Computed values

Task: estimate the PBE0-D3(BJ)//ωB97X-D3(BJ) result for the unimolecular gas-phase decomposition of Mn(OH)2 to Mn(OH) + OH (remark: not checked against measurements).
Answer: bond strength (BDE, 0 K) 4.24 eV

Task: estimate the ωB97M-V//ωB97X-D3(BJ) result for the gas-phase dissociation TiCl2(OtBu) → TiCl2 + OtBu (remark: not checked against measurements).
Answer: bond strength (BDE, 0 K) 4.58 eV

Task: estimate the ωB97M-V//ωB97X-D3(BJ) result for the MnCl2 + Cl channel of gas-phase MnCl3 dissociation (remark: not checked against measurements).
Answer: bond strength (BDE, 0 K) 1.60 eV

Task: estimate the CCSD(T)//ωB97X-D3(BJ) result for the InCl(OH2) + Cl channel of gas-phase InCl2(OH2) dissociation (remark: not checked against measurements).
Answer: bond strength (BDE, 0 K) 2.03 eV

Task: estimate the PBE0-D3(BJ)//ωB97X-D3(BJ) result for the gas-phase dissociation Te(vinyl)Cl → Te(vinyl) + Cl (remark: not checked against measurements).
Answer: bond strength (BDE, 0 K) 2.62 eV

Q: What does CCSD(T)//ωB97X-D3(BJ) give for the gas-phase dissociation Mg(OH)(OEt) → Mg(OH) + OEt (remark: not checked against measurements; a structure keeps a stray imaginary mode)?
A: The bond strength (BDE, 0 K) is 4.16 eV.

Q: What does r2SCAN-D4//ωB97X-D3(BJ) give for the unimolecular gas-phase decomposition of Ta(SH)2 to Ta(SH) + SH (remark: not checked against measurements; a ground state's spin is unsure)?
A: The bond strength (BDE, 0 K) is 4.02 eV.

Q: What does B2GP-PLYP-D3(BJ)//ωB97X-D3(BJ) give for the gas-phase dissociation BMe2(OCH2CF3) → BMe(OCH2CF3) + CH3 (remark: not checked against measurements)?
A: The bond strength (BDE, 0 K) is 4.33 eV.